Computed values

At the DFT-PBEsol level, Cd2HgZnTe4 (P-4m2) shows a G_VRH of 15.97 GPa, a Hill Young's modulus EH of 42.72 GPa, an elastic constant C11 of 69.24 GPa, an elastic constant C12 of 24.76 GPa and an elastic constant C13 of 37.21 GPa.